When interstitial Li in monoclinic HfO2 (P21/c) is calculated with r²SCAN (remark: this charge state isn't settled), the nearest-neighbour distance dNN of Li (neighbour: O), charge 0 is 1.84 Å.
When the decomposition of surface-bound SiF4 to surface-bound SiF3 and fluorine adatom on Mo(110) is calculated with RPBE//rev-vdW-DF2 (remark: the saddle is mainly another motion than the bond's breaking; the reactant is unbound in this method, so this means little), the Ea from the adsorbed reactant is 0.50 eV.
We ran rev-vdW-DF2 on IrI* → Ir* + I* on the Si-terminated IrSi(011) surface (b < a < c setting) and found that its dTS(Ir-I), breaking bond is 3.79 Å, its magnitude of the imaginary frequency at the transition state in the rigid-slab approximation is 25 1/cm, its net Bader charge of the adsorbate at the transition state is -1.26 e and its ΔE_ZPE‡ for the forward reaction is -0.01 eV.
We ran r²SCAN on tantalum at an interstitial site (Ta(i)) in diamond cubic Si (charge-state-specific ground-state geometry) and found that its relaxation volume in charge state 0 is 6.3 Å^3, its rate of change of formation energy with (001) in-plane biaxial tensile strain at charge 0 is -48 meV/%, its dE_f/dε for uniaxial stress ∥ [110] (ε > 0 in tension, q = 0, min. over orientations) is -27 meV/% and its strain derivative of the defect formation energy for uniaxial stress along [110] (tensile strain positive), charge state 0, maximum over defect orientations is -18 meV/%.
When the reaction Si-O + H2O → Si-OH + H-O of one molecule with one Si-O bond in ZrSiO4 glass (reaction at Si in 4-fold O coordination, cleaving a representative 1.67 Å bond to O that is linked to 1 Si and 2 Zr at 126° and 129° to the cleaved bond) is calculated with r2SCAN on r2SCAN+rVV10 geometries (remark: barely checked against measurements; a learned potential made the glass; other bonds change too; probably about 0.2 eV too low, to judge by coupled cluster on molecules; the search is unsure in glasses with a metal; includes the molecule's move from another atom, where it may react more easily; the attacked bond doesn't fully break), the barrier to reaction from the molecule's energetically most favourable state beside the bond is 2.33 eV.
We ran rev-vdW-DF2 on the CH2CH2CH2CH2CH ring adsorbed on the silicon-terminated (210) face of HfSi (axes ordered b < c < a) and found that its d(C_ads–Si_surf), shortest is 2.03 Å, its d(C_ads–Hf_surf), shortest is 2.62 Å, its d(H_ads–Hf_surf), shortest is 2.24 Å and its max. C-C bond length (adsorbate) is 1.56 Å.
We ran GGA-PBEsol on rock-salt AlN co-doped with 25 at.% Mg and 25 at.% Hf (cation basis) (zero pressure, one Al24Mg12Hf12N48 SQS) (remark: not checked against measurements) and found that its cell parameter a is 4.275 Å.
We ran r²SCAN on hexagonal Si3N4 (P6_3/m, hexagonal) (isostructural with β-Si3N4, shear plane (10-10), shear direction [-12-10], remaining stresses relaxed) and found that its relative change in shear-plane spacing at 21% shear strain is -0.2 %, its relative change in shear-plane spacing at 24.5% shear strain is -0.2 %, its relative change in shear-plane spacing at 26.2% shear strain is -0.1 % and its relative change in shear-plane spacing at 26.7% shear strain is 0.0 %.
We ran CCSD(T)//ωB97X-D3(BJ) on the gas-phase dissociative ionization e⁻ + Al(tBu)Cl2 → AlCl2 + tBu⁺ + 2 e⁻ (remark: not checked against measurements) and found that its thermodynamic threshold (T = 0 K) is 9.88 eV.
When the gas-phase dissociative ionization e⁻ + MgCp(SH) → MgCp⁺ + SH + 2 e⁻ is calculated with ωB97M-V//ωB97X-D3(BJ) (remark: not checked against measurements), the thermodynamic threshold (T = 0 K) is 10.17 eV.
When brittle cleavage along a (111) sheet of Mo solutes occupying Cu lattice sites in cubic Cu (Fm-3m, cubic) (molybdenum sheet concentration 4.52/nm², equivalent to 1 in every 4 primitive planar cells, neutral supercell, split at an interlayer distance of 2.06 Å) is calculated with r²SCAN, the maximum atomic moment m_max at a rigid cleavage opening of 2.2 Å is 1.76 Bohr magnetons and the largest site magnetic moment with the two halves moved rigidly far apart is 1.75 Bohr magnetons.
We ran PBEsol + dilute-defect thermodynamics on interstitial aluminum (Al(i)) in hexagonal YAl3 (P6_3/mmc, hexagonal) (interstitial void site, not a split interstitial, lowest-energy configuration found) (remark: not checked against measurements) and found that its effective formation energy at 300 °C in the stoichiometric crystal is 3.29 eV, its E_f^eff (300 °C, 0.2 at.% excess Al) is 2.89 eV and its E_f^eff (300 °C, 0.2 at.% excess Y) is 3.91 eV.
When the gas-phase dissociative electron attachment e⁻ + Ge(OH)(hfac) → Ge(hfac)⁻ + OH (hfac: hexafluoroacetylacetonato) is calculated with PBE0-D3(BJ)//ωB97X-D3(BJ) (remark: not checked against measurements; a ground state's spin is unsure), the thermodynamic threshold (T = 0 K) is 2.00 eV.
When AlH(CH3)2(ads) → AlH(CH3)(ads) + CH3(ads) on Al3Sc(111) (Al/Sc termination, Al precoverage 16.4 nm⁻²) (1.16 nm² of surface per periodic cell) is calculated with RPBE//rev-vdW-DF2 (remark: the surface itself rearranges; counts from the reactant's rearranged layer), the ETS relative to the gas-phase reactant is -0.48 eV and the ETS(covered) − ETS(clean), both relative to the gas phase is -0.03 eV.
We ran r2SCAN+rVV10 on AuMe3(PMe3) adsorbed on hydroxylated α-Al2O3(0001), with 15.3 bridging OH per nm² (coverage 0.73 per nm², intact) and found that its Q_Bader(adsorbate), net is 0.02 e and its VL shift upon adsorption is -0.10 eV.
We ran HSE on O on Sb's site in free-standing monolayer antimonene (buckled honeycomb) (remark: such sites, shapes and spins missed their lab check) and found that its net magnetic moment from spin at q = +1 is 0.0 Bohr magnetons, its d_min(O–Sb) in charge state +1 is 2.18 Å, its q_Bader(O), charge state +1 is -1.24 e, its net magnetic moment from spin at q = 0 is 1 Bohr magnetons, its d_min(O–Sb) in charge state 0 is 2.01 Å and its q_Bader(O), charge state 0 is -1.25 e.